* Zr3In (P63/mmc): HSEsol calculated bandgap 0.0 eV